Calculated properties

Ca5O(PO4)3 (space group P63/m) by r2SCAN → bulk modulus K 91 GPa
Cs2PbC14Bi6 (space group P-3) by r2SCAN+rVV10 → bulk modulus K 56 GPa
CsRb3MgF6 (space group R-3c, No. 167) by r2SCAN → bulk modulus K 25 GPa
Cu2HgSnSe2S2 (space group C2, No. 5) by r2SCAN → bulk modulus K 65 GPa
LaRh2Si2 (space group I4/mmm, No. 139) by r2SCAN → bulk modulus K 131 GPa
BaTiN2 (space group Pbca, No. 61) by r2SCAN → bulk modulus K 89 GPa
Hg4Cd5Se4S5 (space group C222) by r2SCAN+rVV10 → bulk modulus K 58 GPa
CuH2S4 (space group C2/m, No. 12) by r2SCAN+rVV10 → bulk modulus K 22 GPa
La3SmSi4O5N6 (space group P2_13, No. 198) by r2SCAN → bulk modulus K 130 GPa
Sc2O2Se (space group P6_3/mmc, No. 194) by r2SCAN+rVV10 → bulk modulus K 142 GPa
L12 Hf3Al by r2SCAN → bulk modulus K 113 GPa
Ti8O15 (space group C2/m) by PBEsol → bulk modulus K 182 GPa